{"formula": "trigonal Zn₂CdRb₃F₉", "sg": "P-3m1, trigonal", "xc": "r2SCAN", "electron effective mass [m_e]": 0.46}
{"formula": "tetragonal HgFr₂F₅", "sg": "P4/mmm, tetragonal", "xc": "HSE06", "calculated band gap [eV]": 1.6}
{"formula": "γ′-Ni3Al", "sg": "Pm-3m", "xc": "r2SCAN+SOC", "spin magnetisation [T]": 0.24, "expt.": "saturation moment per atom = 0.0575 μB (L12)"}
{"formula": "Sr2CaGe2N2", "sg": "P21/m", "xc": "r2SCAN", "states at the Fermi level per eV per atom of its element (Sr 4d)": 0.14, "states at the Fermi level per eV per atom of its element (Ca 3d)": 0.059, "states at the Fermi level per eV per atom of its element (Ge 4s)": 0.009, "states at the Fermi level per eV per atom of its element (Ge 4p)": 0.22, "states at the Fermi level per eV per atom of its element (N 2p)": 0.084}
{"formula": "rhombohedral GaRu₄Hf₃", "sg": "R-3m, rhombohedral", "xc": "r2SCAN", "mean Bader basin volume (Hf) [Å³]": 12.4, "mean Bader basin volume (Ru) [Å³]": 19.4, "mean Bader basin volume (Ga) [Å³]": 13.2}
{"formula": "tetragonal PbPd₅Si", "sg": "P4/mmm, tetragonal", "xc": "HSE06", "calculated band gap [eV]": 0.0}
{"formula": "LaPt4CuGa2", "sg": "R-3m", "xc": "r2SCAN", "plasma frequency [eV]": 4.49, "rms Fermi velocity [×10⁵ m/s]": 6.37, "resistivity times mean free path [×10⁻¹⁶ Ω m²]": 16.7, "lowest plasma frequency [eV]": 3.08, "highest plasma frequency [eV]": 5.05, "resistivity times mean free path along best axis [×10⁻¹⁶ Ω m²]": 13.4}
{"formula": "monoclinic TmTbRb₂Te₄", "sg": "P2/m, monoclinic", "xc": "r2SCAN+rVV10 shifted to the HSE06 gap", "refractive index at 589 nm (perpendicular to the ab plane)": 2.58, "refractive index at 589 nm (along a)": 2.85, "refractive index at 589 nm (along b)": 2.85}
{"formula": "tetragonal HfMg₅", "sg": "P4/mmm, tetragonal", "xc": "r2SCAN", "remark": "metallic, and in good metals electrons carry most of the heat", "bulk over shear modulus": 1.50, "longitudinal sound speed [km/s]": 4.98, "transverse sound speed [km/s]": 2.96, "mean sound speed [km/s]": 3.28, "Debye temperature [K]": 348, "minimum lattice thermal conductivity [W/(m K)]": 0.77}
{"formula": "hexagonal Sn₂Ca₆P", "sg": "P-62m, hexagonal", "xc": "r2SCAN", "mean Bader basin volume (Ca) [Å³]": 17.2, "mean Bader basin volume (Sn) [Å³]": 59.3, "mean Bader basin volume (P) [Å³]": 46.0}
{"formula": "monoclinic SnBa₄TeI₂", "sg": "P2/m, monoclinic", "xc": "r2SCAN+rVV10", "volume [Å³/atom]": 45}
{"formula": "orthorhombic ZnAu₂La₃", "sg": "Cmmm, orthorhombic", "xc": "r2SCAN", "states at Fermi level with spin-orbit coupling [per eV per atom]": 0.68}